- monoclinic Sn₂Ge₂SeTe₃ (space group No. 6), uniaxially strained by -2.25% along [100], zero transverse strain: rSCAN calculated smallest direct gap 0.462 eV
- GaS (space group P63mc): PBEsol+D3(BJ) mean electron effective mass 0.49 electron masses
- rhombohedral TaNb₃N₄ (space group No. 166), 2.5 GPa: PBEsol density of states within about 0.2 eV of the Fermi level 0.437 states/eV per atom
- Ti₄S₄Te₃Se, freestanding sheet: LDA lattice constant a 6.880 Å, mean distance to the nearest neighbour 2.470 Å, height between the outermost atoms 3.182 Å
- orthorhombic TaNbAsBi (space group No. 44), 7.5 GPa: LDA (VWN) density of states within about 0.2 eV of the Fermi level 0.262 states/eV per atom, mean Fermi velocity 4.082 10⁵ m/s
- Mo₄Se₇S, freestanding sheet, in-plane strain: +2%, biaxial: PW91 mean electron effective mass 0.48 electron masses
- HfWN2 (space group P-6m2), +2.4% biaxial strain in the (0001) plane: PW91 calculated band gap 0.00 eV
- Cu3Al (space group Pmmn), -3% biaxial strain in the (001) plane: PBEsol calculated band gap 0.00 eV
- monoclinic HfZr₃Ti₂N₆ (space group No. 8), biaxially strained by +1% in the (001) plane: PBEsol volume 11.1 Å³ per atom
- cubic ZrF (space group No. 225), 10 GPa: PET-OMat-S (machine-learned potential) volume 13.4 Å³ per atom
- W4S3Se5 (space group P3m1), -1% biaxial strain in the (0001) plane: LDA hole mass (harmonic mean over directions) 0.921 m_e
- tetragonal WMoGeSi₃ (space group No. 99), biaxially strained by +2% in the (001) plane: PBE density of states within about 0.2 eV of the Fermi level 0.111 states/eV per atom
- hexagonal CdS (space group No. 186), 1 GPa: HSE06@PBE calculated band gap 1.99 eV [experiment: CdS (hexagonal (greenockite)) at ambient pressure: band gap 2.42 eV (direct)]
- WO3 (space group Pm-3m): GW (G₀W₀@LDA) calculated smallest direct gap 2.392 eV [experiment: WO3 (P21/c): smallest direct gap 3.5 eV (direct optical gap, photoelectrochemical)]
- 10H-ZnS, biaxially strained by +0.8% in the (0001) plane: LDA mean electron effective mass 0.16 electron masses [experiment: unstrained ZnS (phase not stated): electron mass 0.28 m_e (300 K)]
- wurtzite CdO (space group P63mc): MACE-MPA-0 (machine-learned potential) formation energy -1.14 eV per atom [experiment: CdO (fcc, Fm-3m): formation enthalpy -258.2 kJ/mol (298 K)]